compound & symmetry & system & expt. & functional & conduction band minimum below the vacuum level [eV] \\
\hline
C$_{12}$H$_{16}$AgBF$_{4}$N$_{4}$O$_{2}$ & P-4, No. 81 & (111) face, terminated by half a layer of H, with 2 H, half a layer of C, CN (out of CH$_{2}$N), H, C (out of CN) and H beneath, from the bulk band edges & - & r²SCAN+rVV10 & 1.46 \\
Al$_{2}$TeS$_{2}$ & I4$_{1}$md, No. 109 & (100) face, Al-terminated, with S and Al$_{2}$Te$_{2}$S$_{2}$ beneath, from the bulk band edges & - & r²SCAN+rVV10 & 2.25 \\
Pt$_{3}$Rb$_{2}$S$_{4}$ & Fmmm, No. 69 & (001) face, Rb-terminated, with 2 S beneath, from the bulk band edges & - & DFT-HSE06 & 1.57 \\
Sr3MgPtO6 & R-3c & (11-20) surface, ending in 2 Sr over 2 O, from the bulk band edges & - & DFT-r2SCAN & 0.06 \\
HfZnN$_{2}$ & I4$_{1}$/amd, No. 141 & (100) face, HfZnN2-terminated, with HfZnN2 beneath, from the bulk band edges & - & DFT-r2SCAN & 2.71 \\
AlZn$_{2}$CuS$_{4}$ & I-42m, No. 121 & (001) face, terminated by half a layer of Zn, with 2 S beneath, from the bulk band edges & - & DFT-HSE06 & 2.71 \\
NiRhF6 & R-3 & (0001) surface, ending in Ni over 3 F, from the bulk band edges & - & DFT-HSE06 & 9.35 \\
Ta$_{2}$SrO$_{6}$ & C2/m, No. 12 & (110) face, O-terminated, with O and Ta beneath, from the bulk band edges & - & DFT-r2SCAN & 2.51 \\
BeK$_{2}$F$_{4}$ & Pnma, No. 62 & (010) face, F-terminated, with K$_{2}$BeF$_{2}$ beneath, from the bulk band edges & - & DFT-HSE06 & 0.02 \\
CoC8O4F4·4H2O & P-1 & (011) surface, ending in F over H, from the bulk band edges & - & r²SCAN+U+rVV10 & 3.27 \\
HgP$_{2}$ & P6$_{3}$/mmc, No. 194 & (0001) face, terminated by half a layer of Hg, with P beneath, from the bulk band edges & - & DFT-HSE06 & 4.42 \\
SnB4O7 & Pmn21 & (100) surface, ending in B over 2 O, from the bulk band edges & - & DFT-r2SCAN & 2.77 \\
orthorhombic WO$_{3}$ & Pbcn, No. 60 & (110) face, terminated by WO$_{0.5}$ (out of WO), with 0.5 O (out of WO) and 2 O beneath, from the bulk band edges & WO3 (P21/c): electron affinity = 6.4 eV & DFT-r2SCAN & 6.56 \\
WO$_{9}$S$_{2}$ & P2$_{1}$/c, No. 14 & (110) face, terminated by 2 O (out of 3 O), with O, O (out of 3 O) and OS beneath, from the bulk band edges & - & r²SCAN+rVV10 & 5.12 \\
ordered Mg$_{0.5}$Zn$_{0.5}$Se & Pmn2$_{1}$, No. 31 & (100) face, MgZnSe$_{2}$-terminated, with MgZnSe$_{2}$ beneath, from the bulk band edges & - & DFT-HSE06 & 3.51 \\
ZnBeSi$_{2}$As$_{4}$ & I-4, No. 82 & (101) face, terminated by half a layer of As, with Zn beneath, from the bulk band edges & - & DFT-r2SCAN & 3.36 \\